DFT results

Formula  Space group  System  lab value  Functional  Remark  Result
epsilon-Cu3Sn(100) surface  No. 59  4.3 Å film  -  GGA-PBEsol  -  average DOS within approximately ±0.2 eV of the Fermi level 0.514 states/eV per atom
manganese antimonide (Mn2Sb)  No. 129  -  ordered moment 2.1 μB (for Mn, site I, neutron diffraction)  GGA-PBEsol  not the ground state  average DOS within approximately ±0.2 eV of the Fermi level 0.948 states/eV per atom; spin polarisation in the vicinity of the Fermi level -6.08 %; maximum spin magnetic moment on a single atom 2.859 μ_B
C11b Cr2Al  No. 139  -  -  DFT-LDA  -  average DOS within approximately ±0.2 eV of the Fermi level 0.858 states/eV per atom; ⟨v_F⟩ 2.733 10⁵ m/s
Ti  -  thin (10-10)-oriented layer, about 13 Å thick, with Al for the outermost Ti  -  DFT-LDA  -  average DOS within approximately ±0.2 eV of the Fermi level 1.008 states/eV per atom
FeB-type YNi  Pnma  (010) surface, 8.1 Å film  -  GGA-PBE  -  average DOS within approximately ±0.2 eV of the Fermi level 0.751 states/eV per atom
chromium titanium sulfide (Cr2TiS4)  No. 12  (001) facet, 5.3 Å film  -  GGA-PBEsol  -  average DOS within approximately ±0.2 eV of the Fermi level 0.757 states/eV per atom; spin polarisation in the vicinity of the Fermi level 23.25 %; maximum spin magnetic moment on a single atom 1.346 μ_B
Ag  -  (001) film, about 10 Å thick, with In for the outermost Ag  -  WC  -  average DOS within approximately ±0.2 eV of the Fermi level 0.412 states/eV per atom
hafnium niobium carbide (HfNbC2)  No. 59  (010) facet, 6.9 Å film  -  GGA-PBE  -  average DOS within approximately ±0.2 eV of the Fermi level 0.311 states/eV per atom